DFT results

According to r2SCAN with semicore states, an O atom (bonded to 1 In and 2 Ga at 1.89 to 2.09 Å) in a-InGaZnO4 model prepared by cooling at 3 K/ps (defect-free, melt-quenched sample 8) (remark: such values missed their lab check; a learned potential made the glass) has a C_Q (e²qQ/h) of ¹⁷O of 3.82 MHz.